First-principles data

Compound	Symmetry	System	Method	Remark	Result
monoclinic Ta<sub>6</sub>W<sub>5</sub>Al intermetallic	C2/m	point defect Re<sub>W</sub> (site 3 of 3), 1 in 10	PBEsol	-	substitution energy -0.67 eV
rhombohedral BaAu<sub>2</sub>In intermetallic	R-3m	point defect La<sub>Ba</sub>, 1 in 8	r2SCAN+D4	-	substitution energy 0.08 eV
tetragonal Sc<sub>6</sub>GaN<sub>7</sub> (scandium gallium nitride)	I4/mmm	-	optB86b-vdW	-	calculated gap between filled and empty levels 0.051 eV
RaSnF6	No. 148	-	PBEsol	-	shear modulus (Hill average) 21.84 GPa; Young's modulus (Hill average) 53.57 GPa; elastic constant C11 63.64 GPa; elastic constant C12 13.52 GPa; elastic constant C13 11.79 GPa
FeAs4	C2/m	(010) surface, 11.2 Å film	PBEsol	-	work function 5.05 eV
monoclinic Ga<sub>3</sub>In<sub>2</sub>N<sub>3</sub>As<sub>2</sub>(010) surface	Cm	5.4 Å film	HISS	-	calculated smallest direct gap 1.810 eV
tetragonal Sr<sub>2</sub>MgPd<sub>4</sub>Si<sub>3</sub> (strontium magnesium palladium silicide)	P-4m2	point defect Pb<sub>Si</sub> (4-fold site), 1 in 12	PET-OMat-S (machine-learned potential)	-	substitution energy 0.20 eV
tetragonal Sr<sub>2</sub>Sc<sub>2</sub>Bi<sub>2</sub>S (strontium scandium bismuth sulfide)	I4/mmm	point defect Sr<sub>Bi</sub>[0], 35-atom cell, from the pure elements	HSE06	doubtful: it includes the strain energy of another functional's geometry	defect formation energy 4.80 eV